Task: estimate the r²SCAN result for Mg4Pt3Sb4 (space group I-42m, no. 121).
Answer: magnetic moment 0.0 Bohr magnetons per atom

Task: estimate the r²SCAN result for YPd2Si (space group Pnma).
Answer: magnetic moment 0.0 Bohr magnetons per atom

Task: estimate the GGA-PBEsol result for BaPPd8 (space group Fm-3m, no. 225).
Answer: magnetic moment 0.0 Bohr magnetons per atom

Task: estimate the r²SCAN result for BeB2 (space group Fmm2).
Answer: magnetic moment 0.0 Bohr magnetons per atom

Task: estimate the GGA-PBEsol result for Cu2HLi2 (space group R-3m, no. 166).
Answer: magnetic moment 0.0 Bohr magnetons per atom

Q: What does r²SCAN+rVV10 give for CsHfIO6 (space group P4122)?
A: The magnetic moment is 0.0 Bohr magnetons per atom.

Q: What does r²SCAN give for NScZr (space group R3m, no. 160)?
A: The magnetic moment is 0.0 Bohr magnetons per atom.

Task: estimate the r²SCAN+rVV10 result for TlBiS2 (space group R3m).
Answer: magnetic moment 0.0 Bohr magnetons per atom